Ge$_{4}$Sn$_{2}$STe$_{5}$ (Cm)
functional: PBEsol
mean atomic volume: 26.6 Å³ per atom

Ta$_{3}$NbSe$_{8}$ (R3m)
functional: r²SCAN+D3(BJ)
mean atomic volume: 22.1 Å³ per atom